First-principles data

At the GGA-PBEsol level, an orthorhombic Y2PtSi(010) slab in Amm2 (5.9 Å thick layer) shows an average DOS within approximately ±0.2 eV of the Fermi level of 0.974 states/eV per atom.

At the GGA-PBEsol level, a (100) slab of Pd4Au4Ag (about 8 Å thick, orientation given in the ordered crystal's axes, with nickel in place of the outermost gold) shows an average DOS within approximately ±0.2 eV of the Fermi level of 1.494 states/eV per atom, a degree of spin polarisation around E_F of -69.28 % and a maximum site-projected spin moment of 0.887 Bohr magnetons.

According to HSE06, cubic WAl in Fd-3m has an average DOS within approximately ±0.2 eV of the Fermi level of 0.143 states/eV per atom.

At the GGA-PBEsol level, a trigonal RuCo3(10-10) slab in P-3m1 (8.9 Å thick layer) shows an average DOS within approximately ±0.2 eV of the Fermi level of 1.024 states/eV per atom, a degree of spin polarisation around E_F of -34.51 % and a maximum site-projected spin moment of 1.851 Bohr magnetons.